Computed values

a mean-field microkinetic model on rev-vdW-DF2 (worse than guessing on published processes) predicts that two-step Ir-on-Ir(111) thermal ALD (pulse order [CpIr(CO)2] → HCOOH) (doses: 10 Pa for 2 s then 100 Pa for 10 s, with 5 s purges) (remark: this model missed its lab check; the precursor already loosens a ligand as it lands; the model has no sink for the precursor's carbon, so any that stays limits growth; no growth of Ir, with solid C favoured; that may be false, as this functional puts deposition too far uphill) has a net Ir loading per cycle at T = 100 °C of 0.00 atoms/nm², a net Ir loading per cycle at T = 200 °C of 0.00 atoms/nm², a net Ir loading per cycle at T = 300 °C of 0.00 atoms/nm² and a net Ir loading per cycle at T = 400 °C of 0.00 atoms/nm².
DFT-HSE06 predicts that wurtzite Al0.67Sc0.33N with Zn on 8.33% of the cation sites and Ti on 8.33% of the cation sites (stress-free, one quasi-random Al24Sc16Ti4Zn4N48 cell) (remark: the same calculation in r2SCAN+rVV10 missed its lab check; functionals disagree widely) has a kt² of 27.8 %.